DFT results

Crystal; Case; Theory; Mean distance from H to 2 Zn neighbours (for the defect's H, 64-site cell, one k-point) [Å]
cubic ZnS; H_i defect, C2v-symmetric defect, net charge -1; PBEsol at r2SCAN's lattice; 1.799